According to r²SCAN, Fe4Ca3P4 in #217 has an electron density of states mass of 2.6 m_e, an effective density of conduction states at 300 K of 1e+20 per cm³, a distance to the next conduction band of its spin of 0.10 eV, a hole mass of 7.6 m_e, a hole density of states mass of 15 m_e and an effective density of valence states at 300 K of 1.5e+21 per cm³.